Computed values

When interstitial F in the subsurface region of the Al-terminated γ-TiAl (110) surface (indices of the four-atom cell, the most weakly bound atom of an adsorbed layer of 10.2 F atoms/nm² (7 per cell), with the others left on the surface, most stable site up to 2.15 Å deep) is calculated with rev-vdW-DF2 (remark: metastable, as a structure with another adatom moved lies lower), the height of F relative to the top atomic plane of the clean surface is -2.36 Å, the nearest F–Al separation is 1.84 Å, the nearest F–Ti separation is 2.16 Å, the nearest-neighbor F–F distance between this atom and the rest of the layer is 2.46 Å and the Bader charge of the fluorine atom is -0.96 e.

When the transition state for diffusion of F into the Ir(111) surface (the most weakly bound atom of an adsorbed layer of 10.3 F atoms/nm² (6 per cell), with the others left on the surface, between its most stable site on the surface and that 2.15 to 4.3 Å deep) is calculated with rev-vdW-DF2 (remark: the saddle leads to a state with a displaced host atom), the height of F relative to the top atomic plane of the clean surface is -3.30 Å, the nearest F–Ir separation is 2.02 Å and the nearest-neighbor F–F distance between this atom and the rest of the layer is 5.81 Å.

We ran rev-vdW-DF2 on atomic F on the N-terminated ε-TaN(10-11) surface (4 F adatoms per cell (4.8 nm⁻²), the most weakly bound one in its preferred site while the rest remain adsorbed) and found that its height of F relative to the top atomic plane of the clean surface is 0.54 Å, its nearest F–Ta separation is 2.09 Å, its nearest F–F distance for the F atom is 2.54 Å, its nearest-neighbor F–F distance between this atom and the rest of the layer is 2.54 Å and its Bader charge of the fluorine atom is -0.71 e.

When subsurface F interstitial in Si-terminated C49-TiSi₂(021) (axes a < c < b, the most weakly bound atom of an adsorbed layer of 4.9 F atoms/nm² (4 per cell), with the others left on the surface, most stable site 2.37 to 4.73 Å deep) is calculated with rev-vdW-DF2 (remark: the real surface would probably be partly covered by its own adatoms), the height of F relative to the top atomic plane of the clean surface is -3.82 Å, the nearest F–Si separation is 1.76 Å, the nearest F–Ti separation is 2.15 Å, the nearest-neighbor F–F distance between this atom and the rest of the layer is 4.74 Å and the Bader charge of the fluorine atom is -0.97 e.